W₉Tl₂Si₁₆ (space group #5), middle dopant–dopant configuration; HSE06; calculated highest occupied to lowest unoccupied eigenvalue gap 0.000 eV
A15 V₃As; vdW-DF3-opt1; calculated highest occupied to lowest unoccupied eigenvalue gap 0.000 eV
ordered In₀.₃₇₅Ga₀.₆₂₅Te₀.₁₂₅Se₀.₈₇₅ (space group #156), Al-on-Ga substitution (site 3 of 5), sublattice concentration 1/15; r2SCANh; calculated highest occupied to lowest unoccupied eigenvalue gap 0.558 eV
cadmium tin diarsenide (space group #115), neutral Cd vacancy, 32-atom simulation cell; LDA; calculated highest occupied to lowest unoccupied eigenvalue gap 0.000 eV
Mg₅ZnO₆ (space group #155), P-on-O substitution (site 1 of 3), sublattice concentration 1/24; HSEsol; calculated highest occupied to lowest unoccupied eigenvalue gap 1.462 eV; total spin magnetic moment of the cell 1 μ_B; largest local spin magnetic moment μ_spin 0.433 μ_B
ZrAuGa (space group #62), Zn-on-Ga substitution, sublattice concentration 1/8; HSE06 (remark: doubtful: the cell isn't fully relaxed); calculated highest occupied to lowest unoccupied eigenvalue gap 0.000 eV
lanthanum orthoniobate (space group #88), Rh-on-Nb substitution, sublattice concentration 1/8; HSE06; calculated highest occupied to lowest unoccupied eigenvalue gap 2.735 eV
lithium cobalt(II) phosphate (space group #15), neutral antisite P on the Co sublattice, 42-atom simulation cell; HSE06; calculated highest occupied to lowest unoccupied eigenvalue gap 0.480 eV; total spin magnetic moment of the cell 14 μ_B; largest local spin magnetic moment μ_spin 2.699 μ_B
trizinc divanadate (space group #64), Ag-on-Zn substitution (site 2 of 2), sublattice concentration 1/6; r2SCAN+D3(BJ)-ATM; calculated highest occupied to lowest unoccupied eigenvalue gap 0.542 eV
rhombohedral lanthanum aluminium oxide (space group #167), vanadium-on-La substitution, sublattice concentration 1/8; TM; calculated highest occupied to lowest unoccupied eigenvalue gap 1.892 eV
Ca2Al2O5 (space group Ima2), Ti substituting for Al (4-fold site), 1 in 8; HSE06; calculated highest occupied to lowest unoccupied eigenvalue gap 2.664 eV; total spin magnetic moment of the cell 1 μ_B; largest local spin magnetic moment μ_spin 0.823 μ_B
Na2YbCdSb2 (space group Pmc21), Ag substituting for Cd, 1 in 4; PBEsol; calculated highest occupied to lowest unoccupied eigenvalue gap 0.000 eV
BN (space group F-43m), Ni substituting for B, 1 in 27; HSE06; calculated highest occupied to lowest unoccupied eigenvalue gap 2.268 eV; total spin magnetic moment of the cell 3 μ_B; largest local spin magnetic moment μ_spin 1.805 μ_B
ordered Sn₀.₂₅Si₀.₂₅Ge₀.₅ (space group #21), neutral antisite Sn on the Ge sublattice (site 1 of 2), 24-atom simulation cell; PBEsol (remark: doubtful: it relaxed to a cell whose proportions differ from the given one's by over 8%); calculated highest occupied to lowest unoccupied eigenvalue gap 0.172 eV
In₄Al₃Sb₇ (space group #44), Cd-on-In substitution (site 2 of 2), sublattice concentration 1/8; r2SCAN+rVV10+SOC; calculated highest occupied to lowest unoccupied eigenvalue gap 0.000 eV
copper trifluoride (space group #167), S-on-F substitution, sublattice concentration 1/24; r2SCAN (remark: doubtful: the moment doesn't fit the electron count, so bands are partly filled on this k-mesh); calculated highest occupied to lowest unoccupied eigenvalue gap 0.000 eV
RbGdTe₄ (space group #125), Zr-on-Gd substitution, sublattice concentration 1/4; PBEsol; calculated highest occupied to lowest unoccupied eigenvalue gap 0.000 eV
scheelite-type barium tungsten oxide (space group #88), Na-on-W substitution, sublattice concentration 1/8; HSE06; calculated highest occupied to lowest unoccupied eigenvalue gap 0.000 eV; total spin magnetic moment of the cell 5 μ_B; largest local spin magnetic moment μ_spin 0.742 μ_B
ordered W₀.₅Mo₀.₅S₀.₂₅Te₁.₇₅ (space group #156), neutral Te vacancy (site 6 of 7), 36-atom simulation cell; PBEsol; calculated highest occupied to lowest unoccupied eigenvalue gap 0.067 eV
cesium tribromocuprate(II) (space group #20), neutral Cu vacancy, 40-atom simulation cell; r2SCAN0 (remark: doubtful); calculated highest occupied to lowest unoccupied eigenvalue gap 0.984 eV; total spin magnetic moment of the cell 1 μ_B
Ga3AlNP3 (space group P3m1), In substituting for Ga (next to 1 N), 1 in 12; PBEsol; calculated highest occupied to lowest unoccupied eigenvalue gap 0.000 eV
Rb₂MnHgCl₆ (space group #139), Br-on-Cl substitution, sublattice concentration 1/18; optPBE-vdW (remark: not the ground state); calculated highest occupied to lowest unoccupied eigenvalue gap 0.123 eV
cubic TiS2 (space group Fd-3m); AK13; calculated highest occupied to lowest unoccupied eigenvalue gap 0.043 eV
Al₇P₃As₄ (space group #1), neutral Al vacancy (site 6 of 7), 28-atom simulation cell; DD-RSH-CAM; calculated highest occupied to lowest unoccupied eigenvalue gap 0.000 eV; total spin magnetic moment of the cell 1 μ_B; largest local spin magnetic moment μ_spin 0.313 μ_B